At the RPBE level, Ge grain-boundary diffusion in fcc Au along the Σ5 (310)[001] symmetric tilt boundary (remark: the same calculation in r2SCAN missed its lab check) shows a solute segregation energy from the preferred site in bulk gold (negative for binding) of -0.39 eV.
At the DFT (r2SCAN) level, an In atom (with a share of the trapped electrons; neighbours O at 2.07, 2.21, 2.27 and 2.46 Å; nearest metal Zn at 2.55 Å; 1.76 Å from the defect) at an O vacancy (charge 0; the missing O was bonded to 1 In and 2 Zn; nearest metals Zn at 1.2 Å, In at 1.8 Å, Zn at 2.5 Å, Zn at 3.3 Å and Zn at 3.3 Å) in amorphous 2:1:3 indium-gallium-zinc oxide (remark: such values missed their lab check, which had only other elements; a learned potential made the glass; the sign means little, as η is near 1) shows a C_Q(¹¹⁵In) of 392 MHz and an electric field gradient asymmetry parameter of 0.91.
According to r²SCAN+rVV10, ZrCp(NMe2)3 adsorbed on bare bixbyite In2O3(111) (associative (non-dissociative) adsorption at 0.56 nm⁻²) has a distortion energy of the surface on adsorption of 0.55 eV, an E_def(adsorbate) of 1.66 eV, an adsorbate-surface interaction energy relative to the deformed fragments of -5.12 eV and a dispersion component of the adsorption energy from the nonlocal correlation functional of -1.12 eV.
At the r²SCAN-D4//rev-vdW-DF2 level, solid Cu(C8H23Si3)(C11H20N2) (C8H23Si3 has SMILES CC[Si-]([Si](C)(C)C)[Si](C)(C)C, C11H20N2 has SMILES CC(C)(C)n1[c-][n+](C(C)(C)C)cc1) (molecular solid, space group: P-1, formula units per primitive cell: 2) (remark: the same calculation in rev-vdW-DF2 missed its lab check on differences between like compounds) shows a static energy of sublimation ΔE_sub, phonons and molecular vibrations excluded of 134.0 kJ mol⁻¹, an enthalpy of sublimation at 298 K of 130.0 kJ mol⁻¹ and a van der Waals (D4) contribution to the static-lattice sublimation energy of 91.8 kJ mol⁻¹.
According to r²SCAN on r²SCAN+rVV10 geometries, a freestanding (101)-oriented nonpolar Pbcn HfO2 thin film with a thickness of 8 cation layers (reference cell for hkl: 4.9 × 5.7 × 5.2 Å, adsorbate loading per face: 2 H2O per 41 Å²) (remark: not checked against measurements) has a relative energy ΔE taking the bulk m-phase (P21/c) and isolated H2O at 0 K as zero of 199.0 meV per cation and a polymorph energy of the bulk from which the slab was cut, measured from the monoclinic (P21/c) bulk of 92.7 meV per cation.
At the rev-vdW-DF2 level, N2 adsorbed on Al/Ru-terminated RuAl(110) (remark: this method missed its lab check on binding energies) shows a ΔG of adsorption at 200 °C and a pressure of 10 Pa, harmonic adsorbate model of 0.17 eV, a ΔG of adsorption at 300 °C and a pressure of 10 Pa, harmonic adsorbate model of 0.38 eV and a ΔG of adsorption at 400 °C and a pressure of 10 Pa, harmonic adsorbate model of 0.60 eV.
At the HSE06-D3(BJ)//r²SCAN+rVV10 level, the etch step *ZrBr + HBr(g) → *ZrBr-Br + H (on 1 O), where Br is shared with Zr (HBr splitting its H-Br bond; once the site has reacted with 1 HBr) on clean (-111)-oriented slab of monoclinic ZrO2 (1.33 nm² supercell) (remark: not checked against measurements; a barrierless path may exist; a higher saddle may lie on the way; the saddle covers only a later part of the step) shows an activation barrier from an intermediate of 0.35 eV and an ETS relative to the separated reactants of -0.52 eV.
According to LAK ΔSCF on r²SCAN geometries, a Ga atom (neighbours O at 1.83, 1.84, 1.85 and 1.90 Å; nearest metal Zn at 2.73 Å; 3.41 Å from the defect) at interstitial H (charge +1; as a hydroxyl; nearest metals Zn at 2.5 Å, Zn at 2.5 Å, Zn at 2.6 Å, Zn at 2.8 Å and Zn at 2.9 Å) in amorphous Ga-Zn oxide (Ga:Zn = 1:5) (remark: not checked against measurements; a learned potential made the glass; includes a lasting rearrangement of the glass; without the cell's charged background, about 0.2 eV higher per unit of positive charge) has a ΔEB(Ga 2p) with respect to the pristine-film Ga average of 0.57 eV.